Simulation summary

Task: estimate the DFT (r2SCAN) result for a Zn atom (bonded to 4 O; 3.56 Å from the defect) at an O vacancy holding two H (charge 0; as two H on metals; the missing O was bonded to 1 In and 2 Ga; nearest metals Ga at 2.0 Å, Ga at 2.0 Å, In at 2.4 Å, Zn at 2.9 Å and Zn at 3.0 Å) in am-InGaZnO₄ (remark: such values missed their lab check; a learned potential made the glass).
Answer: ⁶⁷Zn quadrupole coupling constant (C_Q) 20.9 MHz and quadrupole asymmetry parameter η 0.65

Q: What does DFT (r2SCAN) give for a Zn atom (bonded to 4 O; 3.34 Å from the defect) at an O vacancy (charge 0; the missing O was bonded to 2 In, 1 Ga and 1 Zn; nearest metals Zn at 1.8 Å, In at 1.8 Å, Ga at 2.3 Å, In at 2.6 Å and Zn at 3.3 Å) in amorphous InGaZnO_x (In/Ga/Zn molar ratio 1/3/6) (remark: such values missed their lab check; a learned potential made the glass; it may ionize in a larger cell)?
A: The ⁶⁷Zn quadrupole coupling constant (C_Q) is 20.7 MHz and the quadrupole asymmetry parameter η is 0.61.

Q: What does DFT (r2SCAN) give for a Zn atom (neighbours O at 1.97, 1.98 and 2.01 Å; H at 1.67 Å; nearest metal Zn at 2.69 Å; 1.67 Å from the defect) at interstitial H (charge -1; as H on metal; nearest metals Zn at 1.7 Å, Zn at 1.7 Å, Zn at 2.6 Å, Zn at 2.6 Å and Zn at 2.7 Å) in amorphous In-Zn-O with In:Zn = 1:3 (remark: such values missed their lab check; a learned potential made the glass; usually not the lowest form at this charge)?
A: The ⁶⁷Zn quadrupole coupling constant (C_Q) is 11.3 MHz and the quadrupole asymmetry parameter η is 0.36.

Task: estimate the LAK on r2SCAN geometries result for a Zn atom (bonded to 4 O at 1.92 to 2.08 Å) in amorphous InGaZnO_x (In/Ga/Zn molar ratio 2/1/2) (defect-free, quenched sample 2) (remark: such values missed their lab check; a learned potential made the glass).
Answer: ⁶⁷Zn quadrupole coupling constant (C_Q) -17.4 MHz

Q: What does HSE06 on r2SCAN geometries give for a Zn atom (bonded to 4 O at 1.92 to 2.29 Å) in amorphous InGaZnO_x (In/Ga/Zn molar ratio 3/1/2) (defect-free, quenched sample 4) (remark: such values missed their lab check; a learned potential made the glass)?
A: The ⁶⁷Zn quadrupole coupling constant (C_Q) is 35.3 MHz.

Q: What does DFT (r2SCAN) give for a Zn atom (bonded to 4 O; 3.31 Å from the defect) at interstitial H (charge -1; as H on metal; nearest metals Zn at 1.7 Å, Zn at 1.7 Å, Zn at 1.8 Å, In at 2.9 Å and Zn at 3.3 Å) in amorphous In-Ga-Zn oxide (In:Ga:Zn = 5:1:6) (remark: such values missed their lab check; a learned potential made the glass; usually not the lowest form at this charge; includes a lasting rearrangement of the glass)?
A: The ⁶⁷Zn quadrupole coupling constant (C_Q) is 18.3 MHz and the quadrupole asymmetry parameter η is 0.57.